First-principles data

When ZnO (space group P6_3mc) doped with 5.9×10²⁰ cm⁻³ of Zr replacing 1.39% of the Zn atoms (neutral dopants in a periodic supercell, undoped r2SCAN lattice parameters, without SOC) is calculated with TASK on r2SCAN geometries (remark: not checked against measurements), the rms electron–impurity matrix element times supercell volume at momentum transfer 0.40 Å⁻¹, 0.54 eV from the band edge is 90 eV Å³.
When the band of the bend of OH bonded to Si (the 2nd highest in wavenumber of 3 such; one mode per cell) at the reacting site after the step O-H* + SiMe2(NMe2)2 → O-SiMe(NMe2)2* + CH4 on α-cristobalite SiO₂(101) slab bearing 4.9 single silanols (≡Si-OH) per square nanometer of surface (simulation cell of 1.6 nm²) is calculated with DFT (PBEsol) (remark: not checked against measurements; the product may have lower forms; rough, from few k-points), the in-plane infrared intensity I_x + I_y per cell is 18 km/mol.
When B-doped wurtzite GaN with B on 4.17% of cation sites ((0001) film, -1% biaxial strain, Ga₄₆B₂N₄₈ SQS cell, homogeneous polarization switching via the h-BN-like structure) is calculated with HSE06 on r2SCAN+rVV10 geometries, the calculated band gap (at the transition state) is 3.6 eV.
When an O atom (bonded to 3 Ga; 3.81 Å from the defect) at an O vacancy holding one H (charge -1; as H on metal; the missing O was bonded to 2 In, 1 Ga and 1 Zn; nearest metals In at 2.0 Å, In at 2.2 Å, Ga at 2.2 Å, Zn at 2.3 Å and Ga at 3.5 Å) in amorphous In-Ga-Zn oxide (In:Ga:Zn = 1:3:2) is calculated with DFT (r2SCAN) (remark: such values missed their lab check; a learned potential made the glass; metals trap two of the electrons, and in HSE06 such forms are almost never as stable as charge +1), the ¹⁷O quadrupolar coupling constant C_Q is 5.51 MHz and the η (EFG) is 0.22.
When polar orthorhombic (Pca21) ZrO2 with Al on 6.25% of the cation sites and compensating vacancies on 1.56% of the O sites ((111) film at +2% biaxial strain, one quasi-random Zr30Al2O63 cell, single domain, axis 1 the long one and 3 along the polarization as counted from fluorite) is calculated with DFT (PBEsol) (remark: not checked against measurements), the elastic modulus C11 is 210 GPa, the elastic modulus C22 is 281 GPa, the elastic modulus C33 is 346 GPa, the elastic modulus C23 is 89 GPa, the elastic modulus C13 is 53 GPa and the elastic modulus C12 is 36 GPa.
When the reaction CH3CNC(CH3)NC(CH2)CH2* → CH2C(CH2)NC(CH3)NCCH2* + H* on Ni-terminated δ-Ni2Si(100) (axes b < a < c) is calculated with harmonic transition-state theory on optB88-vdW//rev-vdW-DF2 (remark: the same calculation in rev-vdW-DF2 missed its lab check on barriers), the log₁₀ of the forward rate constant k_f (s⁻¹) at 200 °C is 5.1, the log₁₀ of the forward rate constant k_f (s⁻¹) at 300 °C is 6.3, the log₁₀ of the forward rate constant k_f (s⁻¹) at 400 °C is 7.2 and the log₁₀(k_−1/s⁻¹), reverse step, per site with θ = 1 for each reacting adsorbate, T = 300 °C is 7.4.
When antipolar orthorhombic (Pbca) Hf0.5Zr0.5O2 with Gd on 3.12% of the cation sites and F on 1.56% of the anion sites (stress-free, one quasi-random Zr16Hf15GdO63F cell) is calculated with HSE06 on r2SCAN+rVV10 geometries (remark: not checked against measurements), the energy relative to the polar orthorhombic Pca2_1 phase is -8.6 meV per formula unit.
When the Σ19 (532)[-111] symmetric tilt grain boundary in fcc Ag is calculated with PBEsol + Landauer transport (remark: the same calculation in r2SCAN missed its lab check), the resistance-area product is 0.200 fΩ m², the average reflection probability R is 14.8 % and the Landauer conductance per unit cross-sectional area is 0.7431 ×10¹⁵ S/m².